When Ta2W3Mo4 (P-3m1) is calculated with DFT (PBEsol), the shear modulus (Hill average) is 127.3 GPa, the Young's modulus (Hill average) is 331.9 GPa, the elastic constant C11 is 445.7 GPa, the elastic constant C12 is 186.3 GPa, the elastic constant C13 is 216.7 GPa and the elastic constant C33 is 407.3 GPa.
When GeHgK2Se4(1 0 0) surface (I-42m) (7.9 Å thick film) is calculated with PET-OMat-S+D3(BJ) (machine-learned potential), the surface energy is 0.34 J/m².